DFT results

BaNiRhP2 (I-4m2) by r²SCAN+rVV10 → mean atomic volume 19.0 Å3/atom
SrNiAuZn (R3m) by OFR2 → mean atomic volume 21.0 Å3/atom
CaRhSi (P4/nmm) by r²SCAN → mean atomic volume 19.5 Å3/atom
VTaGe4 (P-1) by N12 → mean atomic volume 14.9 Å3/atom
Pd2Au2Zn (I4/mmm) by PBEsol → mean atomic volume 15.2 Å3/atom
ordered Ge0.375Si0.625 (I-42m) by GFN1-xTB (tight binding) → mean atomic volume 22.8 Å3/atom
ordered SnSe1.5S0.5 (Fmm2) by HSE06 → mean atomic volume 24.9 Å3/atom
In3Ga3As4Sb2 (P3m1) by r²SCAN → mean atomic volume 27.7 Å3/atom
TaBS (R-3m) by LDA → mean atomic volume 13.4 Å3/atom
CoPdNi4 (P3m1), -1.2% uniaxial strain along [11-20] by r²SCAN → mean atomic volume 11.4 Å3/atom
Ta2Ti (I4/mmm) by PBEsol → mean atomic volume 17.3 Å3/atom
Sr6SnPbNF (F-43m) by SG4 → mean atomic volume 28.1 Å3/atom
InBSb2 (R3m) by MS-PBEl → mean atomic volume 24.6 Å3/atom
Si5C3SnGe (Cm) by SevenNet-l3i5 (machine-learned potential) → mean atomic volume 14.4 Å3/atom
VTiTaO6 (P4_2nm) by r²SCAN → mean atomic volume 10.8 Å3/atom
TeSe2 (C2/m), -3% biaxial strain in the (100) plane by PBEsol+D3(BJ) → mean atomic volume 27.5 Å3/atom